Task: estimate the r²SCAN+rVV10 result for the band of the wag of CH2 bonded to C and three Mo (one mode per cell) at the reacting site before the step Et* + H* → C2H6 (earlier: C2H6 dissociates at a bond to H) on Mo(110) (clean) (slab model with a cell area of 1.1 nm²) (remark: not checked against measurements).
Answer: infrared intensity per cell for polarization perpendicular to the surface 1.8 km/mol

Task: estimate the r²SCAN result for GaSb (F-43m) with N on 3.12% of the Sb sites (5.5×10²⁰ cm⁻³) (periodic array of neutral dopants, at the undoped r2SCAN+rVV10 lattice).
Answer: mean lattice strain Δa/a on cell relaxation -0.795 % and ratio of linear lattice strain to dopant concentration, ε/N -14.48 Å³

Task: estimate the DD-PBE0 on HSE06 geometries result for the Zn_{Ga}-F_{N} complex in wurtzite gallium nitride (space group P63mc) (charge 0, spin 1/2, about C1 symmetry, nucleus: Ga with 4 N at 1.94 to 1.95 Å, 3.15 Å from the atom with the most spin) (remark: this charge is never the stable one; the isotropic part lacks core polarization).
Answer: Fermi contact term for ⁶⁹Ga 73.6 MHz and ⁶⁹Ga anisotropic hyperfine parameter b (A∥ = a + 2b) 3.06 MHz

Q: What does GGA-PBEsol give for niobium trialuminide (space group I4/mmm) (D0₂₂, compression along [001] with every stress except the axial one relaxed)?
A: The true compressive stress at 0.8% compression is 2.18 GPa, the true compressive stress at 2% compression is 5.57 GPa, the true compressive stress at 4% compression is 11.4 GPa, the true compressive stress at 6% compression is 17.5 GPa, the true compressive stress at 8% compression is 23.6 GPa and the true compressive stress at 10% compression is 29.2 GPa.

Q: What does r²SCAN give for a Ga atom (neighbours O at 1.86, 1.89, 2.07 and 2.10 Å; H at 1.67 Å; nearest metal Zn at 2.83 Å; 1.67 Å from the defect) at an O vacancy holding one H (charge +1; as H on metal; the missing O was bonded to 1 Ga and 3 Zn; nearest metals Ga at 1.9 Å, Zn at 2.0 Å, Zn at 2.5 Å, Zn at 2.6 Å and Zn at 3.5 Å) in amorphous Ga-Zn-O with Ga:Zn = 1:2 (remark: such values missed their lab check; a learned potential made the glass)?
A: The ⁷¹Ga QCC (C_Q) is 13.2 MHz and the quadrupolar asymmetry is 0.82.

Task: estimate the ωB97X-D3(BJ) result for the gas-phase protolysis Ni(acac)2 + HN(CH3)2 → Ni(N(CH3)2)(acac) + Hacac (Hacac: acetylacetone (enol), acac: acetylacetonate).
Answer: d(Ni–N) of the new bond in the first product 1.79 angstrom, Mayer bond order (MBO) of the newly formed Ni–N bond in the first product 1.06, Hirshfeld partial charge on the Ni atom of the first product 0.32 e, length of the new hydrogen–oxygen bond in the second reaction product 1.01 angstrom and H–O Mayer bond order in the second product (new bond) 0.86

Q: What does r²SCAN on HSE06 geometries give for Rh on Si's site in β-Si3N4 (space group P63/m) (charge 0, spin 1/2, about Cs symmetry, nucleus: Si with 4 N at 1.71 to 1.75 Å, 2.96 Å from the atom with the most spin, mean of 2 alike) (remark: the isotropic part lacks core polarization)?
A: The isotropic hyperfine interaction with the ²⁹Si nucleus is -8.10 MHz and the anisotropic ²⁹Si hyperfine constant b (A∥ = a + 2b) is -0.87 MHz.

Task: estimate the r²SCAN+rVV10 result for a lone Mg ad-atom directly on TiN(100), with no layer in between (remark: the program warned about an electronic state).
Answer: adatom–N bond length (shortest) at the most stable site 2.16 angstrom, height h at the preferred adsorption site, above the top atom of the clean surface 2.16 angstrom, atoms-in-molecules (AIM) charge at the lowest-energy site 0.43 e and absolute Hirshfeld spin moment of the adatom at its most stable site 0.00 Bohr magnetons

Task: estimate the HSE06-D3(BJ)//r²SCAN+rVV10 result for the reaction O-H* + SiMe2(OMe)2 → O-SiMe2(OMe)* + MeOH (first ligand exchange) on α-cristobalite SiO2(101) surface with 4.9 single silanol groups/nm² (computational cell spanning 1.63 nm^2).
Answer: lowest unoccupied energy level of the product slab with respect to vacuum, without any gaseous by-product -1.02 eV

Task: estimate the DD-RSH-CAM result for Co_{i} in α-arsenic selenide (remark: a lower state may be missing; a charge may not be stable; this method missed its lab check on levels).
Answer: PL FWHM (300 K, hole capture, initial charge +1) 0.24 eV

Task: estimate the LAK on r²SCAN geometries result for an O atom (bonded to 4 Zn; 2.57 Å from the defect) at an O vacancy holding one H (charge -1; as H on metal; the missing O was bonded to 2 In and 2 Zn; nearest metals Zn at 2.0 Å, In at 2.0 Å, Zn at 2.2 Å, In at 2.4 Å and Zn at 3.1 Å) in In-Ga-Zn oxide (amorphous, 5:1:6 metal atomic ratio) (remark: such values missed their lab check; a learned potential made the glass; it may ionize in a larger cell; metals trap two of the electrons, and in HSE06 such forms are almost never as stable as charge +1).
Answer: oxygen-17 quadrupolar coupling C_Q -2.14 MHz

Task: estimate the HSE06 on r²SCAN+rVV10 geometries result for layered hexagonal GaN co-doped with 16.7 cat% Mg and 16.7 cat% Si, held flat (in-plane lattice fixed to that of wurtzite (0001) at -2% biaxial strain, one Ga32Mg8Si8N48 special quasirandom structure) (remark: this method missed its lab check).
Answer: theoretical energy gap (counting any defect levels) 2.9 eV

Q: What does rev-vdW-DF2 give for SiH3SiH2SiH2 on Cl-precovered (5.7 nm⁻²) Ni-terminated δ-Ni2Si(100), b<a<c (periodic surface cell of 1.05 square nanometres) (remark: an adsorbate has partly split)?
A: The net atoms-in-molecules (AIM) charge of the adsorbate is 0.51 e, the adsorbate-induced work function change is -0.45 eV and the harmonic ν_max of the adsorbate is 2187 cm^-1.

Task: estimate the r²SCAN on HSE06 geometries result for W on Hf's site in HfZrO4 (space group Pc) (polar orthorhombic phase, Hf and Zr in alternate (001) planes, charge -2, spin 1, about C1 symmetry, nucleus: Zr with 7 O at 2.06 to 2.33 Å and 1 W at 2.87 Å, 2.87 Å from the atom with the most spin) (remark: not checked against measurements; this charge is never the stable one).
Answer: e²qQ/h (⁹¹Zr) 27.2 MHz

Q: What does HSE06//r²SCAN+rVV10 give for Ge(111) with top-site H termination (one H per top Ge atom) and 2.4 F per nm² substituted for H (in-plane supercell area: 1.25 nm2) (remark: r2SCAN+rVV10 missed its lab check on level shifts)?
A: The vacuum-referenced VBM of the slab's upper half is -5.63 eV and the conduction band edge of the slab's upper half on the absolute (vacuum) scale is -4.49 eV.

Task: estimate the ωB97M-V//r²SCAN+rVV10 result for Pt(MeCp)Me3 adsorbed on bare wurtzite ZnO(10-10) (coverage 0.75 × 10¹⁴ cm⁻², molecular state) (remark: not checked against measurements; partly dissociated, with a bond stretched by over 18%).
Answer: adsorption energy, defined as E(adsorbate/surface) − E(surface) − E(free adsorbate) -1.26 eV

Task: estimate the HSE06+rVV10 on r²SCAN+rVV10 geometries result for Ca single atom on pristine 1T-phase SnS2 monolayer, free-standing (remark: the same calculation in r2SCAN+rVV10 missed its lab check; a lower state that displaces an atom of the sheet isn't counted).
Answer: E_ads at the most favorable site, referenced to the isolated atom, positive for binding 3.80 eV

Q: What does r²SCAN give for the H_{i}-Se_{S} complex in 2H-molybdenum disulphide (space group P63/mmc) (2H polytype, at the measured lattice, charge -1, atom: Mo with 5 S at 2.40 Å and 1 Se at 2.53 Å, 2.5 Å from the defect)?
A: The Mo Bader charge q (ground state) is 1.19 e and the shift in the QTAIM atomic charge of Mo from its value in the defect-free crystal is -0.05 e.

Q: What does r²SCAN give for C_{i} in niobium nitride (space group P-6m2) (minimum-energy C_N kick-out configuration, C adjacent to 1 N, N host atoms displaced from lattice sites, C from diamond) (remark: not checked against measurements)?
A: The solution energy without ZPE correction is 5.19 eV.

Q: What does optB88-vdW//rev-vdW-DF2 give for the reaction Ru(dmbd)(CO)3* + O* → Ru(CH3C(CH2)C(CH2)CH2)(CO)3* + OH* on Ru(10-15) precovered with 5.9 O per nm² (1.69 nm² cell, dmbd: 2,3-dimethylbutadiene) (remark: the same calculation in rev-vdW-DF2 missed its lab check on clean surfaces' barriers; the search may have missed a lower arrangement of the layer)?
A: The ΔE‡ from the separately adsorbed reactants is 1.58 eV.

Task: estimate the ωB97M-V//r²SCAN+rVV10 result for the reaction Mn* + 2 Cl* + 2 CH3CN(g) → Mn vacancy + MnCl2(CH3CN)2(g) at a top Mn atom (originally bonded to 5 Cl) on MnCl2(10-14) (1.58 nm² cell) (remark: not checked against measurements).
Answer: ΔE_rxn per atom removed (overall reaction) 1.54 eV

Task: estimate the PBEsol + Kubo-Greenwood result for randomly distributed substitutional Mo on Sc sites in scandium trialuminide (space group Pm-3m) (concentration 48% on the scandium sublattice, 12.0 per 100 sites overall, frozen ions, orientationally averaged).
Answer: residual (zero-temperature) resistivity 114 μΩ-cm and residual resistivity per unit defect concentration 9.5 μΩ cm per % of sites

Q: What does optB88-vdW on rev-vdW-DF2 geometries give for an ordered monolayer of the carboxylic acid C7HF5O2 (R-COOH → RCOO* + H*, R = pentafluorophenyl, H* on a surface anion) on clean (-111) surface of monoclinic HfO2 (packing density 2.29 molecules/nm², 1 per supercell) (remark: this kind of calculation missed its lab check; such changes were mostly too negative)?
A: The work function change upon coating (vacuum level shift, no band bending) is -0.57 eV.

Q: What does r²SCAN+rVV10 give for pyridine adsorbed on fluorinated bixbyite Y2O3(111), with 9.3 F per nm² (coverage 0.52 per nm², intact) (remark: one of several forms of this termination)?
A: The net QTAIM charge of the adsorbate is 0.05 e and the VL shift upon adsorption is -0.68 eV.

Task: estimate the r²SCAN result for an O atom (neighbours Ga at 1.81 Å (which has 3 O), Ga at 2.08 Å (5 O), In at 2.12 Å (5 O); 2.86 Å from the defect) at an O vacancy with one H 2.3 Å away (charge 0; as H on metal; the missing O was bonded to 2 In and 1 Ga; the metals nearest to the vacant site are Ga at 1.6 Å, In at 1.9 Å, In at 3.3 Å, In at 3.4 Å and Ga at 3.6 Å) in amorphous In-Ga-Zn oxide (In:Ga:Zn = 2:3:1) (remark: a learned potential made the glass; this form is never the stable one in HSE06).
Answer: s-like net spin within the atom's PAW radius 0.006 electrons and l = 1 projected spin population in the atom's PAW augmentation sphere 0.087 electrons

Task: estimate the binary-encounter-Bethe (BEB) theory on G0W0 levels//ωB97X-D3(BJ) result for gaseous Al(tBu)2 (name: bis(tert-butyl)aluminium) (remark: this method missed its lab check).
Answer: maximum total electron-impact ionization cross section 28.1 Å²

Q: What does LAK on r²SCAN geometries give for an O atom (bonded to 1 In, 1 Ga and 1 Zn; to 1 In and 2 Ga without the defect; 3.28 Å from the defect) at interstitial H (charge -1; as a hydroxyl; nearest metals Ga at 2.4 Å, Ga at 2.7 Å, Ga at 2.7 Å, Zn at 2.7 Å and Zn at 2.7 Å) in In-Ga-Zn oxide (amorphous, 1:3:2 metal atomic ratio) (remark: such values missed their lab check; a learned potential made the glass; metals trap two of the electrons, and in HSE06 such forms are almost never as stable as charge +1; includes a lasting rearrangement of the glass)?
A: The oxygen-17 quadrupolar coupling C_Q is 3.55 MHz.

Q: What does ωB97X-D3(BJ) give for the reactant-side complex (gas-phase insertion, RhCl(CO)2 + SiHCl → Rh(SiHCl2)(CO)2) (singlet state)?
A: The ΔS with respect to the free reactants at 298 K and 1 bar is -173.1 J/(mol K), the Rh···H separation in the additional bonding contact between the reactants is 1.70 angstrom, the MBO of the extra Rh–H bond between the two reactants is 0.44 and the net charge of the first reactant fragment from Hirshfeld population analysis is 0.09 e.

Q: What does r²SCAN give for a Zn atom (bonded to 4 O; to 5 O without the defect; 2.60 Å from the defect) at interstitial H (charge +1; as a hydroxyl; nearest metals In at 2.5 Å, In at 2.6 Å, Zn at 2.6 Å, In at 2.7 Å and Zn at 2.7 Å) in In-Ga-Zn oxide (amorphous, 5:1:3 metal atomic ratio) (remark: such values missed their lab check; a learned potential made the glass)?
A: The ⁶⁷Zn NQCC (C_Q) is 12.4 MHz and the quadrupolar asymmetry is 0.61.

Q: What does harmonic transition-state theory on optB88-vdW//rev-vdW-DF2 give for the reaction ZrBr2* + H* → ZrBr* + HBr* on Si-terminated ZrSi2(021) (axes c < a < b) (remark: the same calculation in rev-vdW-DF2 missed its lab check on barriers; only an estimate, as no saddle converged)?
A: The log10(k_f/s⁻¹) at 200 °C, per site at unit coverages is -8.8, the log10(k_f/s⁻¹) at 300 °C, per site at unit coverages is -4.9, the log10(k_f/s⁻¹) at 400 °C, per site at unit coverages is -2.1 and the lg(k_rev/s⁻¹) at 300 °C, site-normalised, unit coverages is 12.6.

Q: What does transition-state theory on RPBE with PBEsol's prefactor give for a single In adatom on Rh(110) (remark: the same calculation in r2SCAN+rVV10 missed its lab check on barriers; the prefactor is assumed, and may be tenfold off)?
A: The surface exchange rate per path for the adatom at 25 °C is 0.10 s⁻¹, the surface exchange rate per path for the adatom at 100 °C is 46 s⁻¹, the surface exchange rate per path for the adatom at 250 °C is 50000 s⁻¹ and the surface exchange rate per path for the adatom at 400 °C is 2.4e+06 s⁻¹.

Q: What does HSE give for interstitial O near the interfaces of SiO2 on 4H-SiC(0001) and (000-1) (0.6 Å into the amorphous SiO2 from interface 2, the C face, (000-1), of 4H-SiC against SiO2, bonded to 1 C + 2 Si at charge +2, bonded to 2 Si at charge -2) (remark: one site in one model; one charge is only metastable; its depth differs with its charge; this method missed its lab check; includes rebonding)?
A: The configuration coordinate displacement ΔQ for the +2/0 transition is 14.8 amu^½ Å.